Calculated properties

## C–K pair (neutral atoms, isolated), lowest-energy state found, with respect to the isolated atoms
scalar-relativistic Hartree-Fock results
remark: not checked against measurements
two-body interaction energy at 0.8 Å separation: 76.53 eV
two-body interaction energy at 0.9 Å separation: 46.79 eV
two-body interaction energy at 1 Å separation: 29.53 eV
two-body interaction energy at 1.1 Å separation: 19.52 eV
two-body interaction energy at 1.2 Å separation: 13.63 eV
two-body interaction energy at 1.3 Å separation: 10.04 eV

## single gas-phase pair of neutral Mg atoms, lowest-energy state found, with respect to the isolated atoms
scalar-relativistic MP2 results
remark: not checked against measurements
two-body interaction energy at 2.4 Å separation: 1.168 eV
two-body interaction energy at 2.6 Å separation: 0.641 eV
two-body interaction energy at 2.8 Å separation: 0.331 eV
two-body interaction energy at 3 Å separation: 0.153 eV
two-body interaction energy at 3.25 Å separation: 0.038 eV